Simulation summary

We ran PET-OMAD-S (machine-learned potential) on LaScAl2 (space group Fm-3m) and found that its longitudinal speed of sound in a polycrystal is 4.646 km/s, its transverse speed of sound in a polycrystal is 2.366 km/s and its elastic Debye temperature is 280.0 K.

We ran mBEEF on WVS2Se2 (space group P3m1) and found that its density of states within about 0.2 eV of the Fermi level is 0.108 states/eV per atom, its spin polarisation near the Fermi level is -18.56 % and its largest spin moment on one atom is 1.189 μB.